Simulation summary

r2SCAN+rVV10 run on InGe3Te in P63mc finished: magnetic moment per atom = 0.00 μ_B/atom
r2SCAN+U run on Ba2MnTiO6 in Fm-3m finished: magnetic moment per atom = 0.00 μ_B/atom
r2SCAN run on BaAgInTe2 in R3m, rhombohedral finished: magnetic moment per atom = 0.00 μ_B/atom
r2SCAN run on ScAsTe in Pnma, orthorhombic finished: magnetic moment per atom = 0.00 μ_B/atom
r2SCAN run on Ti4V5MnFe14Si8 in F-43m, cubic (remark: the magnetic order is undecided) finished: magnetic moment per atom = 0.07 μ_B/atom
HSE06+D3 run on Si2Te3 in C2 finished: magnetic moment per atom = 0.00 μ_B/atom
r2SCAN+rVV10 run on Ir6Ga2B in Fm-3m, cubic finished: magnetic moment per atom = 0.00 μ_B/atom
r2SCAN+rVV10 run on barium diselenide in C2221, orthorhombic finished: magnetic moment per atom = 0.00 μ_B/atom
r2SCAN+rVV10 run on Pb5InTe4 in I4/mmm finished: magnetic moment per atom = 0.00 μ_B/atom
r2SCAN+rVV10 run on TlCdAsSe3 in Pmn21, orthorhombic finished: magnetic moment per atom = 0.00 μ_B/atom
r2SCAN+D4 run on Bi2As2O5S in P-1, triclinic finished: magnetic moment per atom = 0.00 μ_B/atom
r2SCAN run on Zr3Zn2AlN in Fd-3m, cubic (remark: the magnetic order is undecided) finished: magnetic moment per atom = 0.06 μ_B/atom